At the DFT (r2SCAN) level, an O atom (bonded to 4 In; 3.98 Å from the defect) at an O vacancy with one H 3.7 Å away (charge +1; as H on metal; the missing O was bonded to 3 In and 2 Zn; the metals nearest to the vacant site are Zn at 2.2 Å, In at 2.2 Å, In at 2.3 Å, In at 2.5 Å and Zn at 2.5 Å) in amorphous In-Ga-Zn-O (In:Ga:Zn = 2:1:3) (remark: such values missed their lab check; a learned potential made the glass) shows a quadrupole coupling C_Q of ¹⁷O of -2.25 MHz and a field-gradient asymmetry η of 0.59.
At the RPBE//rev-vdW-DF2 level, C2H5 on Mo(110) precovered with 1.7 ethylbenzene molecules per nm² (1.75 nm² cell, PhEt: ethylbenzene) (remark: the same calculation in rev-vdW-DF2 missed its lab check on clean surfaces; the search may have missed a lower arrangement of the layer) shows a formation energy (against CH4(g) and H2(g)) of 1.60 eV.
According to HSE06-D3(BJ)//r²SCAN+rVV10 with a ωB97M-V cluster correction, the etch step (*O)2SiF2 + HF(g) → (*O)SiF3 + *OH (HF breaking the Si-O back bond; once the site has reacted with 1 HF) on a-SiO2 (1.4 free OH nm⁻²) (1.45 nm² slab cell, reaction at the Si with starting bonds of 1.58 and 1.58 Å to F and 1.59 and 1.61 Å to O, of which the 1.59 Å one is cleaved) (remark: r2SCAN+rVV10 missed its lab check on barriers; one patch of a glass that a learned potential made; one site of one small amorphous model; the surface is metastable, as it has a lower form) has an activation barrier (from the adsorbed state) of 1.05 eV, a transition-state energy (relative to the separated reactants) of 0.58 eV and an overall barrier (largest rise from any state to a later one) of 1.05 eV.
At the optB86b-vdW on r²SCAN geometries level, Pd_V in vanadium(III) nitride (VN) (space group P-6m2, #187) (remark: not checked against measurements) shows a solution energy (against bulk Pd and bulk V) of 5.41 eV.
At the detailed balance with unit sticking on optB88-vdW//rev-vdW-DF2 level, AlH2F adsorbed on the ZrAl3(110) surface, D0₂₃ structure, Al-terminated (remark: the same calculation in rev-vdW-DF2 missed its lab check on binding energies) shows a log10 of the desorption rate constant in s⁻¹ (200 °C) of -3.6, a log10 of the desorption rate constant in s⁻¹ (300 °C) of 0.0 and a log10 of the desorption rate constant in s⁻¹ (400 °C) of 2.5.
At the HISS level, Na_Al in α-aluminum(III) oxide (space group R-3c, #167) (M_tot = 2 μ_B at q = +2, M_tot = 3 μ_B at q = +1, metastable state at q = +1) (remark: the spin is unsure; a lower electronic state was found; from an extrapolated curve; such values missed their lab check) shows a relaxation energy (charge +2, from the geometry of charge +1) of 6.54 eV and a Huang Rhys factor (charge +2, from the geometry of charge +1) of 75.
According to r²SCAN with half a core hole, an O atom (neighbours Ga at 1.77 Å (which has 3 O), Zn at 1.96 Å (4 O), In at 2.19 Å (5 O); 3.48 Å from the defect) at an O vacancy (charge +2; the missing O was bonded to 1 Ga and 2 Zn; nearest metals Zn at 2.2 Å, Ga at 2.7 Å, Zn at 2.8 Å, Zn at 3.0 Å and Ga at 3.5 Å) in a-InGaZnO4 (cooling rate 3 K/ps) (1 eV broadening applied, energy calibrant: measured ZnO peak) (remark: not checked against measurements; a learned potential made the glass; includes a lasting rearrangement of the glass) has a peak cross-section of the O K-edge absorption (1st of 3 peaks) of 1.08 Mb, a peak cross-section of the O K-edge absorption (2nd of 3 peaks) of 0.92 Mb and a peak cross-section of the O K-edge absorption (3rd of 3 peaks) of 0.51 Mb.
According to PBEsol ΔSCF on r²SCAN+rVV10 geometries, a C atom (in C5H7O2; bonded to H and 2 C) of reacted acetylacetone (enol) (split into C5H7O2 (on Y) and H (on O)) on hydroxylated (111)-oriented slab of bixbyite Y2O3 with 3.1 bridged OH groups per nm² (coverage 0.52 × 10¹⁴ cm⁻²) (remark: not checked against measurements; other products may be lower) has a core-level C 1s binding-energy shift (relative to C bonded to H and 2 C in gaseous Hacac) of -1.59 eV.
According to DFT (r2SCAN), the P vacancy at the perfect screw dislocation in InP (space group F-43m) (Burgers vector 1/2⟨110⟩, line along ⟨110⟩, core structure: glide set, reconstructed with a double period, one defect per 16.7 Å of line) (remark: not checked against measurements) has a transition level above the bulk valence band (+1/-1, at the core) of 0.63 eV and a transition level above the bulk valence band (+1/-1, in the bulk) of 0.76 eV.
According to DD-r²SCAN + one-dimensional multiphonon theory with HSE06 coupling, the H_i–V_Zn center in wurtzite zinc monoxide (net magnetization 1 μB (q = 0), 0 μB (q = -1)) (remark: the carrier changes its orbital on the way; such values missed their lab check badly, and real capture can be far faster) has a direct multiphonon capture cross-section at 300 K (electron capture at charge 0) of 4.5e-20 cm².
According to optB88-vdW//rev-vdW-DF2, the splitting of H2* into 2 H* on Si-terminated tetragonal MoSi2(112) with Cl precoverage of 8.1 per nm² (simulation cell of 1.24 nm² in the surface plane) (remark: the same calculation in rev-vdW-DF2 missed its lab check on clean surfaces' barriers; the layer has a lower arrangement that the search missed; the surface itself rearranges; counts from the reactant's rearranged layer; may include a further rebuilding of the surface; DFT didn't follow the whole path; it binds differently on the clean surface) has an energy of the transition state less that on the clean surface, both relative to the gas of 0.15 eV.
At the DFT (r2SCAN) level, an O atom (bonded to 2 In and 1 Ga; 3.36 Å from the defect) at interstitial H (charge +1; as a hydroxyl; nearest metals Zn at 2.4 Å, Ga at 2.5 Å, In at 2.6 Å, In at 2.8 Å and In at 2.9 Å) in amorphous In-Ga-Zn-O (In:Ga:Zn = 4:1:1) (remark: such values missed their lab check; a learned potential made the glass) shows a quadrupole coupling C_Q of ¹⁷O of 5.73 MHz and a field-gradient asymmetry η of 0.15.